HSE gives orthorhombic NiSbO$_2$ in C222$_1$, orthorhombic a DOS within ~0.2 eV of E$_F$ of 0.066 states/eV per atom, a degree of spin polarisation around E$_F$ of -68.90 % and a max. atomic spin moment m$_s$ of 1.073 μB.